{"formula": "CSi2", "sg": "Imm2", "xc": "GFN1-xTB (tight binding)", "lowest optical phonon at the zone centre (negative if imaginary) [cm⁻¹]": 181.6}